Computed values

[PBEsol] α-GaN, Ni(Ga), charge state -1, 2 unpaired electrons (remark: from a small supercell, whose images affect the defect strongly; sensitive to a small gap between the defect's levels): bond-stretching force constant k between Ni and its nearest N neighbor = 4.7 eV/Å², Ni–N stretching force constant for the 2nd to 3rd nearest N atoms = 5.4 eV/Å², spring constant along the line from nickel to the 4th closest nitrogen atom = 5.2 eV/Å²